Calculations on PtReHf2 in No. 65 with DFT-HSE06 yield a theoretical VBM–CBM gap of 0.00 eV. With rev-vdW-DF2, we obtain for dialuminum trisulfide (100) in No. 12 (slab thickness = 22.3 Å) a theoretical VBM–CBM gap of 1.67 eV. Experiment gives bulk Al2S3 (wurtzite) a band gap of 4.1 eV (298 K). Calculations on Mn2HfMg3N6 in No. 12 with DFT-HSE06 (remark: not the ground state) yield a theoretical VBM–CBM gap of 1.53 eV. Calculations on Co2Ge in P4/nmm with DFT-HSE06 yield a theoretical VBM–CBM gap of 0.00 eV. Experiment gives Co2Ge (hexagonal, P63/mmc) a band gap of 0 eV (metallic, no gap). Calculations on the (010) surface of BaPtZn3 in Cmc21 (18.0 Å film) with DFT-HSE06 yield a theoretical VBM–CBM gap of 0.00 eV. With DFT-r2SCAN, we obtain for Ni2CoMo3Si3 (010) in No. 44 (slab thickness = 4.0 Å) a theoretical VBM–CBM gap of 0.00 eV. Calculations on SnPt3S8 in P2/m with GW (G0W0 from r2SCAN) yield a theoretical VBM–CBM gap of 2.01 eV. Calculations on Pd3Ca2 (100) in No. 127 (slab thickness = 3.5 Å) with DFT-PBEsol yield a theoretical VBM–CBM gap of 0.00 eV. Calculations on SnPtRhSc (100) in No. 119 (slab thickness = 8.4 Å) with DFT-HSE06 yield a theoretical VBM–CBM gap of 0.00 eV. Calculations on BiAuPtBaSb (100) in No. 11 (slab thickness = 9.8 Å) with HSE12s+SOC yield a theoretical VBM–CBM gap of 0.00 eV. Calculations on Rh2MoTi3 (110) in No. 123 (slab thickness = 6.6 Å) with DFT (LDA) yield a theoretical VBM–CBM gap of 0.00 eV. With PBEsol+DMFT, we obtain for RhIrTa6 in No. 200 a theoretical VBM–CBM gap of 0.00 eV.